HSE06+D3(BJ) gives As substituting for S (site 2 of 2) in SeS (space group P212121) (1 in 16) a calculated widest gap near the Fermi level of 0.928 eV, a calculated gap between filled and empty levels of 0.859 eV, a net spin moment of the cell of 1 μB and a largest spin moment on one atom of 0.282 μB.

DFT-r2SCAN predicts that the neutral oxygen self-interstitial in rhombohedral YScO<sub>2</sub> (space group R-3m, rhombohedral) (28-atom cell) has a calculated widest gap near the Fermi level of 0.479 eV and a calculated gap between filled and empty levels of 0.000 eV.

r2SCAN+rVV10 gives a neutral Ge vacancy in Mg2GaGe (space group P21/m) (32-atom cell) a density of states within about 0.4 eV of the Fermi level of 0.240 states/eV per atom.

DFT-PBEsol predicts that La2Ir2Ni (space group C2/m) has a density of states within about 0.4 eV of the Fermi level of 0.664 states/eV per atom.